Simulation summary

A freestanding (110) thin film (t = 0.44 nm) of Ru<sub>2</sub>Al<sub>3</sub> in I4/mmm, No. 139 (2-layer slab at 300 K, current in the [1-10] direction) was studied in PBEsol + non-self-consistent spin-orbit coupling on rescaled r²SCAN geometries (remark: not checked against measurements; functionals differ widely on its moments), where its ballistic-limit G/W (chemical potential shift Δμ = -0.2 eV) equals 5.62 G₀/nm, its ballistic-limit G/W (chemical potential shift Δμ = -0.1 eV) equals 5.51 G₀/nm, its ballistic-limit G/W (chemical potential shift Δμ = +0.1 eV) equals 4.28 G₀/nm and its ballistic-limit G/W (chemical potential shift Δμ = +0.2 eV) equals 4.36 G₀/nm.
Within DFT-HSE06, bismuth at the silicon position (BiSi) in sinoite (disilicon dinitride oxide) (overall spin moment 0 μB when the defect charge is +1, 1 μB when it is 0) (remark: such energies were too low in their lab check) is found to have a vertical emission energy for radiative electron capture at charge state +1 of 3.50 eV, a vertical photoionisation energy for electron release from charge state 0 of 5.85 eV, a vertical emission energy for recombination of a valence band hole with the defect in charge state 0 of 0.75 eV and a vertical absorption energy for exciting a valence band electron to the defect at charge +1 of 3.09 eV.
the reaction Cu(vtms)* → Cu* + vtms* on Cu(111) (vtms: vinyltrimethylsilane, SiC5H12) was studied in rev-vdW-DF2 (remark: this method puts whole depositions too far uphill), where its reaction energy E<sub>rxn</sub>, non-interacting separate adsorbates equals 0.73 eV.
A C atom (in C2H4; bonded to 2 H and C, and to Si of the surface; one of 2 alike) of reacted C2H4 (inserted into a surface Si-Si bond) on Si(100)-(2×1), with one NH2 and one H on each dimer, and every NH2 on the same side of the row (coverage 0.85 per nm²) was studied in PBEsol ΔSCF on r²SCAN+rVV10 geometries (remark: not checked against measurements; other products may be lower), where its C 1s core-level shift (CLS) from the line of C with bonds to 2 H and to C in gas-phase C<sub>2</sub>H<sub>4</sub> equals -2.53 eV.